| Compound | Space group | System | Functional | Result |
|---|---|---|---|---|
| KInS | P2_1/m | - | mBEEF | calculated lowest direct band-gap energy E_dir 1.745 eV |
| BaBiSbO6 | P312 | - | HSE06 hybrid DFT | calculated lowest direct band-gap energy E_dir 3.378 eV |
| CdHgZn2S4 | P-42m | - | CAM-B3LYP | calculated lowest direct band-gap energy E_dir 4.591 eV |
| Sn2GeSSe5 | P3m1 | - | HSE06+D3(BJ) | calculated lowest direct band-gap energy E_dir 1.065 eV; direction-averaged hole mass mh (harmonic mean) 0.534 m₀ |
| Mg3Ga2O6 | R3m | (0001) plane strained biaxially by -0.8% | evGW0@r2SCAN | calculated lowest direct band-gap energy E_dir 5.046 eV |
| ZnAl2SiN4 | I-42m | - | DD-RSH-CAM | calculated lowest direct band-gap energy E_dir 5.687 eV |
| MgPb3Sn2S6 | P3m1 | at the lattice parameters of MgPb3Sn2Se6 | HSE06 hybrid DFT | calculated lowest direct band-gap energy E_dir 1.474 eV |
| SnSi2 | I-4m2 | - | HSE06 hybrid DFT | calculated lowest direct band-gap energy E_dir 0.864 eV |
| MgCdZn2S4 | P-42m | - | evGW0@r2SCAN | calculated lowest direct band-gap energy E_dir 3.622 eV |
| Rb2TlKH4 | Cmmm | on the lattice of CsRb2KH4 | r2SCAN+D3(BJ)-ATM+SOC | calculated lowest direct band-gap energy E_dir 2.253 eV |
| Sc4Ga3N7 | Immm | - | EV93 | calculated lowest direct band-gap energy E_dir 1.396 eV |
| InAl2As3 | I-4m2 | - | TASK | calculated lowest direct band-gap energy E_dir 2.317 eV |
| HgPSeS2 | C2/m | at the lattice parameters of ZnPSeS2 | HSE06+D3 | calculated lowest direct band-gap energy E_dir 2.183 eV |
| Mg2SeTe | R-3m | (0001) plane strained biaxially by -0.8% | HSEsol | calculated lowest direct band-gap energy E_dir 2.042 eV |
| Ruddlesden-Popper Sr2TiO4 | I4/mmm | - | HSE06 hybrid DFT | calculated lowest direct band-gap energy E_dir 3.685 eV |
| MgPbC4N4S4 | I-4 | - | r2SCAN0 | calculated lowest direct band-gap energy E_dir 3.991 eV |